| compound | space group | method | result |
|---|---|---|---|
| PuTlS₂ | R3̄m | r2SCAN+rVV10 | mean Bader charge (Tl) 0.59 e; mean Bader charge (Pu) 1.81 e; mean Bader charge (S) -1.20 e |
| TaCrMnGa | F-43m | r²SCAN | mean Bader basin volume (Ta) 15.6 Å³; mean Bader basin volume (Cr) 12.0 Å³; mean Bader basin volume (Mn) 13.1 Å³; mean Bader basin volume (Ga) 14.2 Å³ |
| Sc₂CHF | P3m1 | r2SCAN shifted to the HSE06 gap | refractive index at 589 nm (across c) 3.60; refractive index at 589 nm (along c) 2.88 |
| Ti₃MgLa₂Sr₂O₁₂ | P2₁/c | r²SCAN | field gradient Vzz (Sr) -2.37 ×10²¹ V/m²; field gradient's asymmetry (Sr) 0.76; quadrupole coupling size (Sr) 17.5 MHz; highest NQR line (Sr) 2.77 MHz; field gradient Vzz (La) 11.5 ×10²¹ V/m²; field gradient's asymmetry (La) 0.82 |
| Al₂Mg₂Tm₃ | Cmmm | r²SCAN | plasma frequency 3.40 eV; rms Fermi velocity 3.89 ×10⁵ m/s; resistivity times mean free path 18.8 ×10⁻¹⁶ Ω m²; lowest plasma frequency 2.61 eV; highest plasma frequency 4.10 eV; resistivity times mean free path along best axis 14.0 ×10⁻¹⁶ Ω m² |
| Na2BaPuCl8 | P2/m | r2SCAN+rVV10 | effective density of valence states at 300 K 1.6e+20 per cm³; distance to the next valence band of its spin 0.10 eV; distance to the valence top of the other spin 0.01 eV |
| LaAu2GaAl | P4/nmm | r²SCAN | shear modulus 36.1 GPa; Young's modulus 96.7 GPa; Poisson ratio 0.34; density 10 g/cm³; hydrostatic bulk modulus 100 GPa; universal anisotropy index 0.41 |
| SnAuMg₂ | P4/mmm | r²SCAN | states at the Fermi level 0.32 per eV per atom |
| RbCO | I4/mmm | r²SCAN | electron mass (in the ab plane) 0.51 m_e; electron mass (along c) 1.1 m_e |
| Ag₄La₃Si₄ | Immm | r²SCAN | elastic constant (C44) 29.3 GPa; elastic constant (C55) 48.1 GPa; elastic constant (C66) 57.3 GPa |
| In₃Ag₃Zr₂ | Pmmm | r²SCAN | interband ε2 (0.5 eV) 69; interband ε2 (0.75 eV) 35; interband ε2 (1 eV) 27; interband ε2 (1.25 eV) 17; interband ε2 (1.5 eV) 13; interband ε2 (2 eV) 13 |
| ZnAgF₅ | P1̄ | r²SCAN | net magnetic moment 0.00 μB per atom |
| AlSr | Cmcm | r²SCAN | states at the Fermi level 0.77 per eV per atom |
| C₁₂H₁₄AgN₃O₃S | Pc | r2SCAN+rVV10 | electrons per atom (filled shells, Ag 4d) 9.8; band centre from the valence band top (filled shells, Ag 4d) -2.31 eV; electrons per atom (filled shells, C 2p) 2.8; band centre from the valence band top (filled shells, C 2p) -5.49 eV; electrons per atom (filled shells, O 2p) 4.9; band centre from the valence band top (filled shells, O 2p) -3.65 eV |
| ZnAlB | P-3m1 | r²SCAN | plasma frequency 7.45 eV; rms Fermi velocity 11.5 ×10⁵ m/s; resistivity times mean free path 11.0 ×10⁻¹⁶ Ω m²; lowest plasma frequency 5.02 eV; highest plasma frequency 8.41 eV; resistivity times mean free path along best axis 9.19 ×10⁻¹⁶ Ω m² |
| In₄Pd₂Mg | R3̄m | r²SCAN | formation energy -0.40 eV per atom |
| SnRb₄S₄ | P4̄3n | r2SCAN+rVV10 shifted to the HSE06 gap | refractive index at long wavelengths 1.88; electronic permittivity 3.54; refractive index at 589 nm 1.95; Abbe number 19; onset of direct absorption at 1 per μm 3.84 eV; calculated onset above band gap 0.17 eV |
| Ca3Pt9SiB2 | P-3m1 | r²SCAN | electrons per atom (filled shells, Pt 5d) 9.1; band centre from the Fermi level (filled shells, Pt 5d) -3.31 eV; electrons per atom (filled shells, Si 3p) 3.0; band centre from the Fermi level (filled shells, Si 3p) -4.34 eV; electrons per atom (filled shells, B 2p) 2.7; band centre from the Fermi level (filled shells, B 2p) -5.11 eV |
| Ba8AgAu2N | Cmmm | r²SCAN | absorption of a small sphere in water (400 to 700 nm) 47 μm²/μm³; absorption of a small sphere in water (700 to 1350 nm) 9.8 μm²/μm³ |
| CuPd₃Fe | Cmcm | r²SCAN | net magnetic moment 0.84 μB per atom |
| TlHgPuCl6 | P-31c | r2SCAN+U | site moments (Pu) 4.72 μB |
| Cs2NbI2Br4 | I4/mmm | r2SCAN+rVV10 | hole mass (in the ab plane) 1.7 m_e; hole mass (along c) 1.4 m_e |
| InAu₆Sb | P4/mmm | HSE | calculated band gap 0.00 eV |
| C14 Laves phase Tc₂Sc | P6₃/mmc | r²SCAN | volume 16.8 Å³ per atom |
| Ga₄Au₃MgLa₂ | P4̄m2 | r²SCAN | unscreened plasma energy of free electrons 4.79 eV; least unscreened plasma energy over polarisations 4.08 eV; lowest plasmon 13.05 eV; plasmonic quality −ε1/ε2 at 633 nm 0.09; sunlight absorbed by an opaque piece 41 %; daylight through a 10 nm film 28 % |
| EuOHBr | C2/m | r²SCAN | quadrupole coupling size (O) 7.85 MHz; highest NQR line (O) 2.35 MHz; field gradient Vzz (H) 4.46 ×10²¹ V/m²; field gradient's asymmetry (H) 0.00; quadrupole coupling size (H) 0.308 MHz; highest NQR line (H) 0.232 MHz |
| InPt₂RhY₃Ge₂ | Amm2 | r²SCAN | interband ε2 (0.5 eV) 34; interband ε2 (0.75 eV) 19; interband ε2 (1 eV) 12; interband ε2 (1.25 eV) 17; interband ε2 (1.5 eV) 19; interband ε2 (2 eV) 17 |
| CdYbK₂As₂ | P4̄m2 | r2SCAN+rVV10 | electron density of states mass 0.59 m_e; effective density of conduction states at 300 K 1.1e+19 per cm³; distance to the next conduction band 0.65 eV; distance to the next valence band 0.00 eV |
| SnScCuS₄ | Imma | r²SCAN | bulk over shear modulus 2.19; longitudinal sound speed 5.57 km/s; transverse sound speed 2.97 km/s; mean sound speed 3.32 km/s; Debye temperature 362 K; minimum lattice thermal conductivity 0.86 W/(m K) |
| CuPdBaGe₂ | I4̄m2 | r²SCAN | nearest neighbours (Cu–Ge) 2.50 Å; nearest neighbours (Pd–Ge) 2.50 Å; nearest neighbours (Ba–Ge) 3.48 Å |
| NbVMo2 | Pmma | r²SCAN | width of hyperbolic range 0.00 eV; mean interband ε2 from 800 to 2500 nm 44 |
| Zn₃PdY₄ | P4/mmm | r²SCAN | unscreened plasma energy of free electrons 3.81 eV; least unscreened plasma energy over polarisations 3.10 eV; lowest plasmon 12.24 eV; plasmonic quality −ε1/ε2 at 633 nm 0.16; sunlight absorbed by an opaque piece 45 %; daylight through a 10 nm film 35 % |